With MACE-MPA-0 (machine-learned potential), we obtain for AgAl<sub>2</sub>S<sub>4</sub> in P-42m a lowest zone-center optical phonon frequency (negative if imaginary) of 65.55 cm^-1.
Calculations on CI<sub>3</sub>F in Pnma with rVV10 yield a lowest zone-center optical phonon frequency (negative if imaginary) of 16.12 cm^-1.
Calculations on Cu<sub>2</sub>Mo<sub>2</sub>O<sub>7</sub> in P-1 with PBEsol yield a lowest zone-center optical phonon frequency (negative if imaginary) of 44.89 cm^-1.
Calculations on BeO in P42/mnm (+1% biaxial strain in the (001) plane) with PET-OMAD-S+D3(BJ) (machine-learned potential) yield a lowest zone-center optical phonon frequency (negative if imaginary) of 162.7 cm^-1.
With SevenNet-0 (machine-learned potential), we obtain for RbPH in P1 (remark: doubtful: it relaxed to a cell whose proportions differ from the given one's by over 8%) a lowest zone-center optical phonon frequency (negative if imaginary) of 42.94 cm^-1.
Calculations on Sc2InAlN4 in Cm with PET-OMAD-S+D3(BJ) (machine-learned potential) yield a lowest zone-center optical phonon frequency (negative if imaginary) of 162.8 cm^-1.
Calculations on Cs<sub>2</sub>BaCd<sub>2</sub>Se<sub>4</sub> in C2/m with SevenNet-0 (machine-learned potential) yield a lowest zone-center optical phonon frequency (negative if imaginary) of 28.27 cm^-1.
With PET-OMat-S (machine-learned potential), we obtain for BeSnPAs in I2<sub>1</sub>2<sub>1</sub>2<sub>1</sub> a lowest zone-center optical phonon frequency (negative if imaginary) of 89.82 cm^-1.
Calculations on ordered AgGaSe0.25S0.25Te1.5 in Pm with PET-MAD-S 1.6 (machine-learned potential) yield a lowest zone-center optical phonon frequency (negative if imaginary) of -34.62 cm^-1.
Calculations on Au<sub>2</sub>BiSe in R-3m with PBEsol yield a lowest zone-center optical phonon frequency (negative if imaginary) of 33.13 cm^-1.
With BLYP, we obtain for RbCdCl2Br in P4/mmm a lowest zone-center optical phonon frequency (negative if imaginary) of -33.18 cm^-1.
With MACE-MPA-0 (machine-learned potential), we obtain for Ni<sub>8</sub>AuCoSn<sub>2</sub> in P3m1 a lowest zone-center optical phonon frequency (negative if imaginary) of 43.12 cm^-1.
Calculations on KBaBi in P-62m with PBEsol yield a lowest zone-center optical phonon frequency (negative if imaginary) of 37.40 cm^-1.
With PET-OMat-S (machine-learned potential), we obtain for TaTiWMo<sub>5</sub> in I4mm a lowest zone-center optical phonon frequency (negative if imaginary) of 118.2 cm^-1.
Calculations on Y<sub>2</sub>Pt<sub>5</sub>Si<sub>2</sub> in P4/mmm with PET-OMat-S (machine-learned potential) yield a lowest zone-center optical phonon frequency (negative if imaginary) of 67.54 cm^-1.
With MACE-MPA-0 (machine-learned potential), we obtain for KRuAlH<sub>6</sub> in P312 a lowest zone-center optical phonon frequency (negative if imaginary) of 66.58 cm^-1.
With r²SCAN, we obtain for SrMg<sub>2</sub>Ag<sub>2</sub> in I4/mmm a lowest zone-center optical phonon frequency (negative if imaginary) of 82.19 cm^-1.
With MACE-MPA-0 (machine-learned potential), we obtain for MgCdZn4Se6 in Cm a lowest zone-center optical phonon frequency (negative if imaginary) of 47.25 cm^-1.
Calculations on WTa5Ti2 in P-4m2 with PBEsol yield a lowest zone-center optical phonon frequency (negative if imaginary) of 61.05 cm^-1.
With PBEsol, we obtain for Mg<sub>2</sub>Pt<sub>9</sub>Pd in P4/mmm a lowest zone-center optical phonon frequency (negative if imaginary) of 59.03 cm^-1.
With PBEsol, we obtain for Sr<sub>2</sub>LaTaO<sub>6</sub> in R-3 a lowest zone-center optical phonon frequency (negative if imaginary) of 76.99 cm^-1.
Calculations on C<sub>4</sub>H<sub>12</sub>F<sub>4</sub>O<sub>2</sub>Se<sub>2</sub>Sn<sub>2</sub> in P-1 with rVV10 yield a lowest zone-center optical phonon frequency (negative if imaginary) of 51.56 cm^-1.
Calculations on K<sub>2</sub>PbBr<sub>4</sub> in C2/m with PET-MAD-S 1.6 (machine-learned potential) yield a lowest zone-center optical phonon frequency (negative if imaginary) of 43.04 cm^-1.
With PBEsol, we obtain for NiAlPb in F-43m a lowest zone-center optical phonon frequency (negative if imaginary) of 174.2 cm^-1.